When interstitial Ba in Ruddlesden-Popper Ba2ZrO4 (I4/mmm) (in the growth that favours it most) is calculated with r2SCAN with HSE06 band edges (remark: further charges may be stable), the defect formation enthalpy with the Fermi energy at midgap is 1.18 eV.
We ran r2SCAN with HSE06 band edges on Al on Ti's site in Li2Ti6O13 (C2/m) (site 4i at 0.23 0 0.77, in the growth that favours it most) (remark: further charges may be stable) and found that its defect formation enthalpy with the Fermi energy at midgap is 0.77 eV.
We ran r2SCAN with HSE06 band edges on an Ag-on-Mg antisite defect in AgMgAsO₄ (No. 82) (equilibrated with the crystal's decomposition phases) (remark: further charges may be stable) and found that its defect formation enthalpy with the Fermi energy at midgap is 0.66 eV.
When Te on Ta's site in Ta2O3(TeO3)2 (P21/c) (site 4e at 0.37 0.0 0.6, in the growth that favours it most) is calculated with r2SCAN with HSE06 band edges, the defect formation enthalpy with the Fermi energy at midgap is 0.41 eV.
When Mg on Ga's site in InGa7N8 (Cm) (site 2a at 0.09 0 0.67, in equilibrium with the phases into which the crystal would decompose) is calculated with r2SCAN with HSE06 band edges (remark: further charges may be stable), the defect formation enthalpy with the Fermi energy at midgap is 0.61 eV.
We ran r2SCAN+rVV10 with HSE06 band edges on interstitial Ba in hexagonal antiperovskite Ba3SbN (P63/mmc) (in the growth that favours it most) and found that its defect formation enthalpy with the Fermi energy at midgap is 2.59 eV.
We ran r2SCAN with HSE06 band edges on a Mn substitutional on Sn in cubic barium stannate (optimal growth conditions for forming the defect) (remark: further charges may be stable) and found that its defect formation enthalpy with the Fermi energy at midgap is 0.96 eV.
We ran r2SCAN with HSE06 band edges on a Cl substitutional on O in foordite (tin niobate) (8f (0.07, 0.08, 0.59), growth conditions giving the lowest defect formation energy) (remark: further charges may be stable) and found that its defect formation enthalpy with the Fermi energy at midgap is 1.10 eV.
When W on As's site in As2O5 (P212121) (site 4a at 0.12 0.65 0.9, in equilibrium with the phases into which the crystal would decompose) is calculated with r2SCAN with HSE06 band edges (remark: further charges may be stable), the defect formation enthalpy with the Fermi energy at midgap is -0.02 eV.
We ran r2SCAN with HSE06 band edges on a Cr substitutional on Hf in ordered Hf₀.₇₅Ti₀.₂₅O₂ (No. 2) (Wyckoff 2i, x = 0.22, y = 0.79, z = 0.77, growth conditions giving the defect its lowest formation energy) and found that its defect formation enthalpy with the Fermi energy at midgap is 0.82 eV.
When a Ho substitutional on Zr in orthorhombic-I zirconia (optimal growth conditions for forming the defect) is calculated with r2SCAN with HSE06 band edges, the defect formation enthalpy with the Fermi energy at midgap is -0.05 eV.
We ran r2SCAN with HSE06 band edges on a Nb substitutional on Zr in Ca₃ZrSi₂O₉ (No. 14) (optimal growth conditions for forming the defect) and found that its defect formation enthalpy with the Fermi energy at midgap is -0.56 eV.
We ran r2SCAN with HSE06 band edges on a Nb substitutional on Ti in anatase titanium dioxide (optimal growth conditions for forming the defect) (remark: further charges may be stable) and found that its defect formation enthalpy with the Fermi energy at midgap is -1.62 eV.
When a Nb substitutional on Ti in titanium tetrafluoride (TiF₄) (No. 62) (Wyckoff 4c, x = 0.07, y = 0.25, z = 0.14, in the chemical potential limit that most favors the defect) is calculated with r2SCAN+rVV10 with HSE06 band edges (remark: further charges may be stable), the defect formation enthalpy with the Fermi energy at midgap is -1.71 eV.
We ran r2SCAN with HSE06 band edges on a vanadium substitutional on Al in Rb₂NaAl₆F₂₁ (No. 5) (Wyckoff 4c, x = 0.19, y = 0.22, z = 0.31, in the chemical potential limit that most favors the defect) (remark: By its imaginary polar vibration the perfect crystal would distort at 0 K, and these numbers are for the undistorted form) and found that its defect formation enthalpy with the Fermi energy at midgap is 0.22 eV.
When a Nb substitutional on W in tristrontium tungstate (Sr₃WO₆) (No. 148) (Wyckoff site 3b, x = 0, y = 0, z = 0.5, growth conditions minimizing the defect formation energy) is calculated with r2SCAN with HSE06 band edges, the defect formation enthalpy with the Fermi energy at midgap is 0.11 eV.